First-principles data

1. Ag1 Co4 Ni3 [P2/m]: MACE-MPA-0 (machine-learned potential) (remark: without LO-TO splitting) highest phonon wavenumber at q = 0 (without LO–TO splitting) 280 cm⁻¹
2. Be1 Cd3 Se4 [R3m]: GGA-PBEsol reciprocal of the direction-averaged inverse hole effective mass 0.213 m_e, G_VRH 16.86 GPa, VRH Young's modulus 45.88 GPa, stiffness matrix element C11 73.64 GPa, stiffness matrix element C12 41.01 GPa
3. MnPtNi2 [P4/mmm], at 2.5 GPa: BEEF-vdW near-Fermi-level density of states (DOS, window half-width ≈ 0.2 eV) 0.811 states/eV per atom, mean Fermi velocity ⟨v_F⟩ 3.329 10⁵ m/s, degree of spin polarisation around E_F -6.30 %, largest on-site spin moment 3.503 μ_B
4. C5 Os1 Se5 [C2/c]: r2SCAN+rVV10 reciprocal of the direction-averaged inverse hole effective mass 1.065 m_e
5. Ne [Im-3m], (001) biaxial strain, ε = +2%: HSE06+D3 (remark: doubtful: two programs disagree under rVV10) reciprocal of the direction-averaged inverse hole effective mass 5.793 m_e
6. Ca1 Ni2 O4 Sb2 Se2 [I4/mmm]: DFT-LDA near-Fermi-level density of states (DOS, window half-width ≈ 0.4 eV) 0.498 states/eV per atom
7. Ge3 N1 [Cmmm]: rev-vdW-DF2 cell volume per atom 36 Å³ per atom
8. RuCo3Si8 [Cmmm], at 12 GPa: r2SCAN meta-GGA near-Fermi-level density of states (DOS, window half-width ≈ 0.4 eV) 0.355 states/eV per atom
9. Cd2Zn3Te5 [I-4m2]: revTPSS average electron effective mass 0.09 m_e
10. C5H5NO3S [P2_1/c], under 6 GPa pressure: HSE03 average electron effective mass 1.53 m_e
11. Hg3 S2 Se1 [P-4m2], P-4m2 site ordering, fraction of unlike pairs = 22%: SG4 cell volume per atom 27 Å³ per atom
12. ilmenite-type ZnGeO3, applied [0001]–[1-100] shear of +2.25%: DFT-LDA average electron effective mass 0.24 m_e
13. Hg2 Se1 Te1 [P3m1]: r2SCAN50 calculated direct gap E_g,dir 1.545 eV
14. As2 Co2 Fe1 Mn1 [Pmc2_1]: MACE-MPA-0 (machine-learned potential) formation energy from the elements -0.2 eV/atom
15. LiAuCl2 [R-3m]: GW (G₀W₀@r2SCAN) calculated band gap 5.2 eV
16. Co6 Fe3 Ni2 Pd4 [P1]: GGA-PBEsol net magnetization 1.4 μB/atom
17. Cd3 Mg1 S2 Se2 [Cmmm], [010] axis strained uniaxially by -0.5%: r2SCAN meta-GGA cell volume per atom 21 Å³ per atom
18. As1 F6 In1 [R-3]: mBEEF cell volume per atom 16 Å³ per atom
19. Cd3Zn5S6Te2 [P3m1], +1.6% biaxial strain in the (0001) plane: HSE06 hybrid DFT cell volume per atom 25 Å³ per atom
20. C4H5NO4Se [P-1]: r2SCAN+D3(BJ) (remark: doubtful) reciprocal of the direction-averaged inverse hole effective mass 4.771 m_e
21. Ir7Mn2 [P-31m]: PET-OMat-S (machine-learned potential) (remark: not the ground state) stiffness matrix element C44 150.3 GPa, Poisson's ratio ν_H in the Hill approximation 0.205, longitudinal sound velocity v_l (polycrystalline) 4.894 km s⁻¹, speed of sound (shear waves, polycrystal) 2.981 km s⁻¹, Debye temperature derived from elastic moduli 405.6 K
22. In4 Li1 Mg1 Sr6 [C2/m]: GGA-PBEsol near-Fermi-level density of states (DOS, window half-width ≈ 0.4 eV) 0.714 states/eV per atom
23. Ga1 Ir1 Ru1 Zn1 [F-43m], (110) biaxial strain, ε = +2%: CHGNet 0.3.0 (machine-learned potential) cell volume per atom 14 Å³ per atom
24. O7 V2 Y2 [Fd-3m], under 6 GPa pressure: PBEsol+DMFT largest persistent d-electron local moment in the paramagnet 0.979 μ_B, largest equal-time local magnetic moment of any d shell 1.520 μ_B